a-InGaZnO₄ model prepared by cooling at 270 K/ps, Ga atom (bonded to 5 O; 2.90 Å from the defect) at interstitial H (charge -1; as a hydroxyl; nearest metals Ga at 2.3 Å, Ga at 2.6 Å, In at 2.9 Å, Ga at 2.9 Å and Zn at 3.0 Å) | DFT-r2SCAN (remark: such values missed their lab check; a learned potential made the glass; metals trap two of the electrons, and in HSE06 such forms are almost never as stable as charge +1; includes a lasting rearrangement of the glass) | ⁷¹Ga NMR quadrupolar coupling parameter C_Q: 18.9 MHz | ηQ: 0.45
a-In–Ga–Zn–O with cation ratio In:Ga:Zn = 2:2:1, Ga atom (bonded to 4 O; 3.73 Å from the defect) at interstitial H (charge -1; as a hydroxyl; nearest metals Ga at 2.3 Å, In at 2.5 Å, In at 2.7 Å, In at 2.9 Å and Zn at 3.2 Å) | LAK on r2SCAN geometries (remark: such values missed their lab check; a learned potential made the glass; metals trap two of the electrons, and in HSE06 such forms are almost never as stable as charge +1; the sign means little, as η is near 1) | ⁷¹Ga NMR quadrupolar coupling parameter C_Q: 22.8 MHz
amorphous Ga₂O₃ (a-Ga₂O₃), Ga atom (bonded to 4 O at 1.82 to 1.90 Å), quenched sample no. 3, free of defects | HSE06 on r2SCAN geometries (remark: such values missed their lab check; a learned potential made the glass) | ⁷¹Ga NMR quadrupolar coupling parameter C_Q: -17.0 MHz
a-In–Ga–Zn–O with cation ratio In:Ga:Zn = 1:1:4, Ga atom (bonded to 4 O at 1.81 to 1.96 Å), quenched sample no. 4, free of defects | DFT-r2SCAN (remark: such values missed their lab check; a learned potential made the glass) | ⁷¹Ga NMR quadrupolar coupling parameter C_Q: -24.0 MHz | ηQ: 0.57
a-In–Ga–Zn–O with cation ratio In:Ga:Zn = 1:4:1, Ga atom (bonded to 4 O; 3.24 Å from the defect) at interstitial H (charge -1; as H on metal; nearest metals Ga at 1.6 Å, Ga at 1.7 Å, Ga at 2.9 Å, Ga at 3.1 Å and Ga at 3.2 Å) | HSE06 on r2SCAN geometries (remark: such values missed their lab check; a learned potential made the glass; usually not the lowest form at this charge) | ⁷¹Ga NMR quadrupolar coupling parameter C_Q: 20.1 MHz
a-In–Ga–Zn–O with cation ratio In:Ga:Zn = 1:3:2, Ga atom (bonded to 4 O at 1.82 to 1.89 Å) (the 2nd highest in coupling of 3 such), quenched sample no. 1, free of defects | LAK on r2SCAN geometries (remark: such values missed their lab check; a learned potential made the glass) | ⁷¹Ga NMR quadrupolar coupling parameter C_Q: 19.5 MHz
a-In–Ga–Zn–O with cation ratio In:Ga:Zn = 2:1:2, Ga atom (bonded to 4 O; 2.35 Å from the defect) at interstitial H (charge +1; as a hydroxyl; nearest metals Ga at 2.3 Å, Ga at 2.3 Å, Zn at 2.7 Å, In at 2.8 Å and Zn at 3.0 Å) | HSE06 on r2SCAN geometries (remark: such values missed their lab check; a learned potential made the glass; the sign means little, as η is near 1) | ⁷¹Ga NMR quadrupolar coupling parameter C_Q: -15.4 MHz
amorphous In-Ga-Zn oxide (In:Ga:Zn = 2:1:1), Ga atom (bonded to 4 O; 3.31 Å from the defect) at an O vacancy (charge +2; the missing O was bonded to 2 Ga and 1 Zn; nearest metals Zn at 2.0 Å, Ga at 2.2 Å, Ga at 2.3 Å, Ga at 2.5 Å and Ga at 3.3 Å) | DFT-r2SCAN (remark: such values missed their lab check; a learned potential made the glass) | ⁷¹Ga NMR quadrupolar coupling parameter C_Q: 11.5 MHz | ηQ: 0.59
amorphous In-Ga oxide (In:Ga = 1:1), Ga atom (bonded to 4 O; 3.10 Å from the defect) at an O vacancy holding one H (charge +1; as H on metal; the missing O was bonded to 2 In and 1 Ga; nearest metals Ga at 1.7 Å, In at 2.1 Å, In at 2.8 Å, Ga at 3.1 Å and Ga at 3.2 Å) | HSE06 on r2SCAN geometries (remark: such values missed their lab check; a learned potential made the glass) | ⁷¹Ga NMR quadrupolar coupling parameter C_Q: 16.9 MHz
amorphous indium gallium oxide with an atomic In:Ga ratio of 1:5, Ga atom (bonded to 4 O; 3.45 Å from the defect) at interstitial H (charge -1; as H on metal; nearest metals Ga at 1.6 Å, In at 2.5 Å, Ga at 3.0 Å, Ga at 3.2 Å and Ga at 3.5 Å) | DFT-r2SCAN (remark: such values missed their lab check; a learned potential made the glass; usually not the lowest form at this charge) | ⁷¹Ga NMR quadrupolar coupling parameter C_Q: -12.5 MHz | ηQ: 0.76
a-In–Ga–Zn–O with cation ratio In:Ga:Zn = 1:3:6, Ga atom (neighbours O at 1.83, 1.88 and 1.88 Å; H at 1.59 Å; nearest metal Zn at 3.05 Å; 1.59 Å from the defect) at an O vacancy holding one H (charge +1; as H on metal; the missing O was bonded to 2 Ga and 2 Zn; nearest metals Ga at 1.8 Å, Ga at 2.3 Å, Zn at 2.3 Å, Zn at 2.5 Å and Zn at 3.2 Å) | DFT-r2SCAN (remark: such values missed their lab check; a learned potential made the glass) | ⁷¹Ga NMR quadrupolar coupling parameter C_Q: -11.8 MHz | ηQ: 0.69
a-In–Ga–Zn–O with cation ratio In:Ga:Zn = 1:2:1, Ga atom (bonded to 4 O; 3.90 Å from the defect) at an O vacancy (charge +2; the missing O was bonded to 2 Ga and 1 Zn; nearest metals Zn at 2.2 Å, Ga at 2.3 Å, Ga at 2.6 Å, Zn at 3.3 Å and Zn at 3.5 Å) | HSE06 on r2SCAN geometries (remark: such values missed their lab check; a learned potential made the glass; the sign means little, as η is near 1) | ⁷¹Ga NMR quadrupolar coupling parameter C_Q: -14.0 MHz
amorphous gallium zinc oxide with an atomic Ga:Zn ratio of 2:1, Ga atom (bonded to 4 O at 1.83 to 1.90 Å) (the 3rd highest in coupling of 3 such), quenched sample no. 1, free of defects | DFT-r2SCAN (remark: such values missed their lab check; a learned potential made the glass) | ⁷¹Ga NMR quadrupolar coupling parameter C_Q: -20.0 MHz | ηQ: 0.48
a-In–Ga–Zn–O with cation ratio In:Ga:Zn = 10:1:1, Ga atom (bonded to 4 O; 3.21 Å from the defect) at an O vacancy holding two H (charge +2; as one H on metal and a hydroxyl; the missing O was bonded to 3 In; nearest metals In at 1.8 Å, In at 2.3 Å, In at 2.3 Å, In at 3.2 Å and In at 3.6 Å) | LAK on r2SCAN geometries (remark: such values missed their lab check; a learned potential made the glass) | ⁷¹Ga NMR quadrupolar coupling parameter C_Q: 12.2 MHz
amorphous indium gallium oxide with an atomic In:Ga ratio of 1:2, Ga atom (bonded to 4 O and 1 H; to 4 O without the defect; 2.15 Å from the defect) at interstitial H (charge -1; as H on metal; nearest metals In at 1.8 Å, Ga at 2.1 Å, Ga at 3.1 Å, Ga at 3.4 Å and Ga at 3.7 Å) | LAK on r2SCAN geometries (remark: such values missed their lab check; a learned potential made the glass; usually not the lowest form at this charge) | ⁷¹Ga NMR quadrupolar coupling parameter C_Q: 18.1 MHz